Simulation summary

Mn<sub>3</sub>TiN<sub>3</sub> (space group Pmmm) was studied in DFT-r2SCAN, where its largest atomic moment equals 3.29 μB, its magnetisation equals 0.00 T, its size of the spin polarisation at Fermi level equals 0.00 % and its lead of parallel spins over the best other order equals -112 meV per magnetic atom.
Within DFT-r2SCAN, MnGe<sub>2</sub> (space group Pmmm) is found to have a formation energy of 0.0 eV/atom.
RbDy<sub>2</sub>AlO<sub>5</sub> (space group R32) was studied in DFT-r2SCAN, where its volume equals 15 Å³/atom.
Within DFT-HSE06, CsNa<sub>7</sub>S<sub>20</sub> (space group C2/c) is found to have a calculated band gap of 2.8 eV.
Within rev-vdW-DF2, orthorhombic PdS<sub>2</sub> is found to have a density of 4.93 g/cm³ and an energy above competing phases of -27 meV/atom. Experiment gives it a density of 4.71 g/cm³ (orthorhombic).
VCu<sub>2</sub>Zn (space group P4/m) was studied in DFT-r2SCAN, where its largest atomic moment equals 1.08 μB, its magnetisation equals 0.00 T, its size of the spin polarisation at Fermi level equals 0.00 % and its lead of parallel spins over the best other order equals -11 meV per magnetic atom.
Mn<sub>2</sub>MoO<sub>6</sub> (space group Cm) was studied in r2SCAN+U, where its volume equals 14 Å³/atom.
Within DFT-r2SCAN, Zr2SiN4 (space group I41/amd) is found to have a density of 5.34 g/cm³, an energy above competing phases of 149 meV/atom and a cohesive energy of 6.51 eV/atom.